Cs$_{5}$HF$_{4}$ in I4/m was studied in r2SCAN+D3(BJ)-ATM+SOC (remark: doubtful: it includes the strain energy of another functional's geometry), where its ΔE$_{f}$ equals -2.37 eV atom⁻¹.